Computed values

According to DFT (r2SCAN), Y2Sr3P4 (C2/c) has a crystal density of 3.37 g/cc, an E_hull (compound itself excluded from the hull) of 136 meV per atom and an E_coh of 4.41 eV/atom.
According to DFT (r2SCAN), Hf3InN5 (P-1) has a crystal density of 10.16 g/cc, an E_hull (compound itself excluded from the hull) of 53 meV per atom and an E_coh of 6.47 eV/atom.
At the r2SCAN+U level, MoFeLaSrO6 (P21) shows a bulk modulus K of 173 GPa.
At the DFT (r2SCAN) level, MnW2B4 (Immm) shows a formation energy of -0.30 eV/atom.
At the DFT (r2SCAN) level, PdIr2Ge (P4/mbm) shows a crystal density of 16.12 g/cc, an E_hull (compound itself excluded from the hull) of 138 meV per atom, an E_coh of 5.70 eV/atom and a density of states at the Fermi energy of 0.70 per eV per atom.
According to DFT (r2SCAN), the (110) AlFe2B2 surface (Pbam) has a specific surface energy of 2.40 J m⁻².
At the r2SCAN+rVV10 level, Mn9C2N4 (P42/mnm) shows a magnetic moment per atom of 0.00 Bohr magnetons per atom.
According to DFT (r2SCAN), Sn2MgBaSe6 (P21/c) has a crystal density of 4.59 g/cc, an E_hull (compound itself excluded from the hull) of 12 meV per atom and an E_coh of 3.58 eV/atom.
According to r2SCAN+rVV10, lead(IV) sulfide (P-3m1) has a formation energy of -0.09 eV/atom.
At the revTPSS level, Mn3Be (Pm-3n) shows a volume of 9.7 Å3/atom.
At the DFT (r2SCAN) level, CoFe2Mn2 (R-3m) shows a volume of 12.7 Å3/atom.
According to HSE06+D3, Cu4K3Te4 (P63/mmc) has a volume of 28.8 Å3/atom.